Simulation summary

When glassy SnZnInOx (Sn:Zn:In = 49:26:25) is calculated with r²SCAN+rVV10 (remark: a learned potential made the glass), the harmonic heat capacity at 100 K is 0.173 kJ/(kg K), the harmonic heat capacity at 150 K is 0.251 kJ/(kg K), the harmonic heat capacity at 200 K is 0.312 kJ/(kg K), the harmonic heat capacity at 250 K is 0.357 kJ/(kg K), the harmonic heat capacity at room temperature is 0.389 kJ/(kg K) and the harmonic heat capacity at 400 K is 0.430 kJ/(kg K).

When glassy Sb0.52Te0.36Sn0.12 is calculated with r²SCAN+rVV10 (remark: a learned potential made the glass), the harmonic heat capacity at 100 K is 0.172 kJ/(kg K), the harmonic heat capacity at 150 K is 0.187 kJ/(kg K), the harmonic heat capacity at 200 K is 0.193 kJ/(kg K), the harmonic heat capacity at 250 K is 0.196 kJ/(kg K), the harmonic heat capacity at room temperature is 0.198 kJ/(kg K) and the harmonic heat capacity at 400 K is 0.200 kJ/(kg K).

When glassy Ge0.37S0.33As0.3 is calculated with r²SCAN+rVV10 (remark: a learned potential made the glass), the harmonic heat capacity at 500 K is 0.404 kJ/(kg K) and the harmonic heat capacity at 600 K is 0.407 kJ/(kg K).

When glassy Al0.7Zr0.12Ba0.11Si0.07O1.54 is calculated with r²SCAN+rVV10 (remark: a learned potential made the glass), the harmonic heat capacity at 500 K is 0.749 kJ/(kg K) and the harmonic heat capacity at 600 K is 0.786 kJ/(kg K).